Calculated properties

Formula & Space group & System & experiment & Theory & Result \\
\hline
CsCaCo4P4 & P4/mmm & - & - & r2SCAN & theoretical band gap 0.00 eV \\
Mn3O4 & I41/amd & - & formation enthalpy = -1387 kJ/mol (298 K) & PBE & formation energy -1.60 eV per atom \\
PbPt2I6 & C2/m & - & - & r2SCAN+rVV10 & formation energy -0.24 eV per atom \\
Np$_{2}$Zr$_{3}$Si$_{4}$ & No. 193 & - & - & r2SCAN & volume 19.2 Å³ per atom \\
LiBeCl3 & C2 & - & - & r2SCAN & magnetic moment 0.00 μB per atom \\
Hf$_{2}$TeBr$_{6}$ & No. 2 & - & - & HSE06 & theoretical band gap 2.50 eV \\
C$_{2}$H$_{7}$As & No. 36 & - & - & r2SCAN+D4 & density 1.58 g/cm³; energy above competing phases 132 meV/atom \\
LiTaOsAl & No. 216 & - & - & PBE & formation energy -0.37 eV per atom \\
Ba$_{3}$EuTe$_{4}$ & No. 221 & - & - & PBE & magnetic moment 0.00 μB per atom \\
LaPd5Au2 & P4/mmm & - & - & r2SCAN & volume 17.4 Å³ per atom \\
Ba$_{2}$Cu$_{2}$H$_{5}$Br & No. 194 & - & - & r2SCAN+rVV10 & magnetic moment 0.00 μB per atom \\
ZnLi2B2O5 & Pna2_1 & - & - & HSE06 & magnetic moment 0.00 μB per atom \\
Cu2MnSiSe4 & Pmn21 & - & - & r2SCAN & largest atomic moment 4.27 μB; magnetisation 0.00 T; lead of parallel spins over the best other order -6 meV per magnetic atom \\
K$_{2}$FeTcO$_{6}$ & No. 225 & - & - & r2SCAN+U & density 4.55 g/cm³; energy above competing phases 144 meV/atom \\
Cs$_{2}$LiAg$_{3}$Cl$_{6}$ & No. 5 & - & - & HSE06 & theoretical least direct gap 3.94 eV \\
Cs$_{2}$FeF$_{6}$ & No. 139 & - & - & PBE & formation energy -2.46 eV per atom \\
Eu$_{2}$Be$_{3}$SiP$_{2}$ & No. 156 & - & - & r2SCAN & volume 17.8 Å³ per atom \\
La$_{2}$TaSbO$_{8}$ & No. 2 & - & - & HSE06 & theoretical least direct gap 5.14 eV; density 7.25 g/cm³ \\
Ni$_{4}$MnO$_{5}$ & No. 166 & - & - & HSE06 & theoretical least direct gap 3.82 eV; density 6.52 g/cm³ \\
EuNi$_{2}$Ge$_{2}$ & No. 139 & - & - & PBE & volume 17.2 Å³ per atom \\
Ca$_{2}$O$_{3}$(BrO$_{3}$)$_{3}$ & No. 1 & - & - & PBEsol & volume 14.5 Å³ per atom \\
VSc2NaSe4 & P2/m & - & - & r2SCAN+rVV10 & largest atomic moment 2.47 μB; magnetisation 0.14 T; size of the spin polarisation at Fermi level 69 %; lead of parallel spins over the best other order 48 meV per magnetic atom \\
TiSnO3 & R-3 & (0001) surface, against: water & - & HSE06, with the vacuum from r2SCAN & ionisation energy by HSE06 5.36 eV; electron affinity by HSE06 2.85 eV \\
(ClOF$_{3}$)$_{2}$(Cl$_{2}$) & No. 2 & - & - & HSE06 & theoretical least direct gap 3.67 eV \\